Simulation summary

Si(100) with (CH3)2PH adsorbed at a Ge–Ge surface dimer; CCSD(T) embedded in MP2; binding energy of the intact molecule: 1.51 eV; barrier to moving the hydrogen: 0.943 eV; binding energy of the split molecule: 2.27 eV; energy released on splitting: 0.759 eV
Si(100) with CH3SeH adsorbed at a Ge–Ge surface dimer; CCSD(T) embedded in MP2; binding energy of the intact molecule: 0.890 eV; barrier to moving the hydrogen: 0.176 eV; binding energy of the split molecule: 2.56 eV; energy released on splitting: 1.67 eV
GeH3AsH2 at a Ge dimer site on Ge(100); CCSD(T) embedded in MP2; binding energy of the intact molecule: 0.816 eV; barrier to moving the hydrogen: 0.530 eV; binding energy of the split molecule: 2.42 eV; energy released on splitting: 1.60 eV
strained Si(100) (ε = −1%) with AsH3 adsorbed at a Ge–Ge surface dimer; CCSD(T) embedded in MP2; binding energy of the intact molecule: 0.647 eV; barrier to moving the hydrogen: 0.571 eV; binding energy of the split molecule: 2.35 eV; energy released on splitting: 1.71 eV